VO2 in Cmcm, (001) biaxial strain, ε = +2.25% | DFT-PBEsol | net spin moment: 0.3 μB/atom
Ca3EuBi16 in Imm2 | PBE+U | net spin moment: 0.4 μB/atom